DFT results

cubic Hf3VN (space group Pm-3m); rSCAN; formation energy: -0.7 eV per atom
HfZrPtSe6 (space group P3m1), -0.5% biaxial strain in the (0001) plane; rVV10 (remark: without LO-TO splitting); highest Γ-point phonon frequency: 249 cm⁻¹
tetragonal CdY2Ag (space group P4/mmm); rSCAN; density of states within about 0.2 eV of the Fermi energy: 0.745 states/eV per atom; avg. Fermi velocity vF: 3.781 10⁵ m/s
trigonal GaBP2 (space group P3m1); SOGGA11; volume: 16 A^3/atom
tetragonal YGa4N5 (space group I4/m); PBEsol; volume: 11 A^3/atom
hexagonal AgTlS (space group P-6m2); mBJ (remark: doubtful); hole effective mass (harmonic mean over directions): 0.341 m₀
orthorhombic K2MgH3F (space group Immm), +1% (001) biaxial strain; PET-MAD-S 1.6 (machine-learned potential); volume: 16 A^3/atom
wurtzite AlAs (space group P63mc), at 4 GPa; r²SCAN; theoretical minimum direct energy gap: 2.467 eV; vs measured: AlAs (zincblende, F-43m) at ambient pressure: smallest direct gap = 2.95 eV (300 K)
CsAgSn2O3 (space group C2); r²SCAN (remark: without LO-TO splitting); highest Γ-point phonon frequency: 670 cm⁻¹
trigonal RbNaZnF6 (space group P312); PET-MAD-S 1.6 (machine-learned potential); softest optical mode frequency at q = 0 (negative if unstable): 55.30 cm⁻¹
monoclinic CoAlSi (space group P2_1/m); LDA (remark: doubtful: it includes the strain energy of another functional's geometry); formation energy: -0.5 eV per atom
AlB2-type VB2 (space group P6/mmm); LDA (VWN); density of states within about 0.4 eV of the Fermi energy: 0.404 states/eV per atom